Calculated properties

compound; symmetry; method; optical absorption edge at 1 μm⁻¹ (direct transitions only) [eV]; calculated absorption onset relative to the band gap [eV]; optical absorption edge at 10 μm⁻¹ (direct transitions only) [eV]; α_direct at λ = 589 nm [per μm]; theoretical maximum power conversion efficiency of a 0.5 μm thick solar cell from direct absorption [%]
vanadium pentoxide; Pnma; r²SCAN+rVV10 shifted to the HSE06 gap; 3.85; 0.29; 3.94; 0.00; 0.2
Pb2LiBr4Cl; C2/m; r²SCAN shifted to the HSE06 gap + spin-orbit coupling; 3.31; 0.22; 3.69; 0.00; 2.0
PuMgF5; C2/c; r²SCAN shifted to the HSE06 gap; 4.93; 1.05; 7.27; 0.00; 0.0
FeY3O6; Cmc21; r²SCAN+U shifted to the HSE06 gap; 4.76; 0.43; 4.98; 0.00; 0.0